Computed values

Calculations on RbPb2I4Br (C2/m) with G0W0@r2SCAN yield a calculated G0W0 band gap of 3.43 eV.